| Compound | Symmetry | Case | Functional | Work function [eV] | experimental value |
|---|---|---|---|---|---|
| pyrite-type ruthenium oxide | - | (111) facet | r2SCAN meta-GGA | 5.7 | RuO2 (P42/mnm): work function 4.95 eV (uniformly oxidised above 600 C) |
| HoNiGe3 | Cmmm, no. 65 | (131) facet, without spin polarization | r2SCAN meta-GGA | 4.1 | - |
| PdBi | P63/mmc, no. 194 | (11-20) facet | r2SCAN meta-GGA | 4.4 | - |
| Hf2Cu2Ga3 | Cmcm, no. 63 | (112) facet | r2SCAN meta-GGA | 4.5 | - |
| Nb5Te4 | I4/m | (110) surface | DFT (PBEsol) | 3.8 | - |
| Sc3Ag4Al4 | Immm, no. 71 | (110) facet | r2SCAN meta-GGA | 3.6 | - |
| Sc4AuGa3 | P4/mmm, no. 123 | (111) facet | r2SCAN+rVV10 | 3.9 | - |
| Pt2Cd | Fd-3m, no. 227 | (311) facet | r2SCAN+rVV10 | 4.9 | - |
| NiIr3 | I4/mmm, no. 139 | (110) facet | r2SCAN meta-GGA | 4.9 | - |
| La6BiS4 | Cmcm | (010) surface | r2SCAN+rVV10 | 3.0 | - |
| Sc5As4Te | Immm, no. 71 | (001) facet | r2SCAN+rVV10 | 3.6 | - |
| BiSc2O2 | I4/mmm, no. 139 | (001) facet | DFT (PBEsol) | 5.2 | - |
| Sm4Mg3Al | R-3m, no. 166 | (0001) facet | r2SCAN meta-GGA | 3.1 | - |
| Hf2NbC3 | P-3m1, no. 164 | (10-12) facet | r2SCAN meta-GGA | 3.6 | - |
| MnCo | Pm-3m | (210) surface | r2SCAN meta-GGA | 4.0 | - |
| MgIrSi | Pnma, no. 62 | (001) facet | r2SCAN meta-GGA | 3.8 | - |